According to DFT-r2SCAN, Ruddlesden–Popper LiLaTiO4 has a ρ of 4.98 g/cc, an energy relative to competing phases of 23 meV atom⁻¹ and a cohesive energy of 6.39 eV/atom.
According to r²SCAN+D4, Li6Mo2I9Br3 [P-62m] has a ρ of 4.48 g/cc.